Simulation summary

* TaNb2W (P4/mmm): r2SCAN 400–700 nm absorption cross section per volume of a sphere in water in the small-particle limit 13 μm²/μm³, 700–1350 nm absorption cross section per volume of a sphere in water in the small-particle limit 5.3 μm²/μm³